Computed values

ScIn3Bi2O4 in Amm2
functional: SevenNet-0 (machine-learned potential)
volume: 19.7 Å³/atom

Pb2MgSnTe4 in R3m, on the lattice of Pb2CdSnTe4
functional: PBEsol
mean distance to the nearest neighbour: 3.111 Å
mean distance from the Mg site to its 6 nearest neighbours: 3.016 Å

IrCuAl<sub>2</sub> in Fm-3m, #225
functional: MACE-MPA-0 (machine-learned potential)
remark: without LO-TO splitting
top optical phonon: 306 cm-1

Mg<sub>2</sub>Ge in Pnma, #62
functional: PBEsol
density of states within about 0.4 eV of the Fermi level: 0.220 states/eV per atom
shear modulus (Hill average): 24.99 GPa
Young's modulus (Hill average): 65.15 GPa
energy relative to the Fm-3m structure: 43.55 meV/atom
Poisson's ratio (Hill average): 0.303
longitudinal speed of sound in a polycrystal: 5.119 km/s
expt.: Mg2Ge (Fm-3m): shear modulus = 46.8 GPa (Voigt average from measured stiffnesses)

BaMn<sub>2</sub>BiAs in I4mm, #107
functional: PBEsol
remark: not the ground state; without LO-TO splitting
top optical phonon: 274 cm-1

Mg<sub>5</sub>S<sub>3</sub>SeTe in Imm2, #44
functional: revPBE0+SOC
volume: 25.8 Å³/atom

WMo<sub>2</sub> in Fd-3m, #227
functional: PBEsol
volume: 15.9 Å³/atom

Ti3Ir2Si3 in P-62m
functional: PBEsol
energy of formation: -0.78 eV/atom

ordered Mg<sub>0.5</sub>Hg<sub>0.5</sub>Te in P3m1, #156
functional: SG4
bulk modulus: 39 GPa

Ta<sub>6</sub>O in C2/m, #12, +1.2% biaxial strain in the (001) plane
functional: r²SCAN
lattice constant a: 4.936 Å
lattice constant b: 9.758 Å
lattice constant c: 4.811 Å
density: 15.87 g/cm³
mean distance to the nearest neighbour: 2.180 Å
shortest distance from Ta to its first shell of neighbours: 2.057 Å

LiCaRuGa<sub>3</sub> in R3m, #160, -1.5% biaxial strain in the (0001) plane
functional: PBEsol
volume: 16.9 Å³/atom

Cu<sub>2</sub>SnS<sub>3</sub> in Imm2, #44
functional: HSE03
remark: doubtful
calculated smallest direct gap: 0.407 eV

ramsdellite TiO<sub>2</sub> in Pnma, #62, +2.4% biaxial strain in the (100) plane, other dimensions held
functional: GFN1-xTB (tight binding)
calculated band gap: 2.00 eV
expt.: unstrained TiO2 (anatase, I41/amd): band gap = 3.28 eV (commercial powder, 9 m2/g)

LaCo<sub>2</sub>Sn<sub>2</sub>B in P4/mmm, #123, on the lattice of LaCo2Ga2B
functional: r²SCAN
lowest optical phonon at the zone centre (negative if imaginary): 118.0 cm⁻¹

Nb<sub>2</sub>CN in Amm2, #38
functional: r²SCAN
calculated band gap: 0.00 eV

Tl2CdZnF6 in Fm-3m, on the lattice of Cs2CdZnF6
functional: r²SCAN
remark: without LO-TO splitting
top optical phonon: 452 cm-1

Co2AlSi in P4/mmm
functional: r²SCAN
energy of formation: -0.52 eV/atom

CuBiTe in Pmn21
functional: r²SCAN
energy of formation: 0.00 eV/atom

BaMgC<sub>2</sub>O<sub>6</sub> in R-3, #148
functional: HSE06
calculated band gap: 6.39 eV

Sc2AlN3 in C2/m, +1.5% shear strain between [010] and [100]
functional: HSE06
lowest optical phonon at the zone centre (negative if imaginary): 101.7 cm⁻¹

Ti<sub>2</sub>S in P6<sub>3</sub>/mmc, #194
functional: HISS
lowest optical phonon at the zone centre (negative if imaginary): 131.7 cm⁻¹

InGa<sub>6</sub>As<sub>5</sub>Sb<sub>2</sub> in Imm2, #44
functional: LDA
calculated band gap: 0.00 eV

BeTe in F-43m, #216
functional: r²SCAN
volume: 22.7 Å³/atom

HfTi2 in P6/mmm, on the lattice of HfZr2
functional: PBEsol
lowest optical phonon at the zone centre (negative if imaginary): 68.16 cm⁻¹
resistivity from phonons at 300 K (in the basal plane): 89.28 μΩ cm
resistivity from phonons at 300 K (along c): 102.7 μΩ cm
electron-phonon coupling constant λ: 0.495
electrons' mean free path at 300 K: 2.755 nm